formula  symmetry  system  theory  remark  result
(0 1 0)-oriented Ba3Al2GeSi surface  Imm2  12.5 Å film  HISS  doubtful: it includes the strain energy of another functional's geometry  E_surf 0.80 J m⁻²
tantalum niobium tungsten selenide (TaNb2WSe8)  Pmm2  point defect v(Nb)^× (site 1 of 2), 48-atom cell  rev-vdW-DF2  -  N(E) within ~0.4 eV of E_F 0.507 states/eV per atom
lanthanum gold silver germanide (LaAuAgGe2)  I-4m2  -  PET-OMAD-S (machine-learned potential)  -  single-crystal elastic constant C44 41.06 GPa; Hill-averaged Poisson ratio 0.323
(0 0 1)-oriented inverse trirutile WV2O6 surface  -  8.6 Å film  BEEF-vdW  -  net spin moment 0.44 μB per atom
AlB3P2As2  P3m1  S substituting for P (site 1 of 2), 1 in 8  r²SCAN  -  substitutional energy 1.56 eV
Nb3SBr7  P3m1  2D sheet, 1 layer  rVV10  -  reciprocal of the direction-averaged inverse hole effective mass 4.309 m₀
calcium monoaluminate  P21/m  point defect Hf(Al) (site 2 of 2), 1 in 8  DD-PBE0  -  theoretical maximum gap around the Fermi energy 5.633 eV; theoretical HOMO-LUMO gap 2.033 eV; net spin magnetization integrated over the cell 1 μB; maximum local spin moment 0.112 μB
Y4PoTe3  Pm-3m  -  PET-MAD-S 1.6 (machine-learned potential)  -  arithmetic mean of the Voigt and Reuss shear moduli 13.70 GPa; VRH-averaged elastic modulus E 38.14 GPa; largest normal-mode wavenumber at the simulation cell's Brillouin-zone center 162.7 cm-1; Hill-averaged Poisson ratio 0.392
NiAs-type MgSe  P63/mmc  -  HSE  -  mean atomic volume 20.5 Å^3/atom
Ba-Pd-Sn compound BaPd2Sn2  P4/nmm  (1 0 0) surface plane, 4.7 Å film  r²SCAN+D3(BJ)-ATM  -  electron work function 3.56 eV
(0 1 0)-oriented Pb4SSe3 surface  C2/m  10.7 Å film  DFT-LDA  -  electron affinity χ 4.59 eV
titanium zinc nitride (Ti2ZnN)  P63/mmc  point defect Al(Zn), 1 in 8  PBEsol+DMFT  -  largest long-lived d-shell local moment in the paramagnetic state 0.104 μB; maximum instantaneous local moment of a d shell 1.574 μB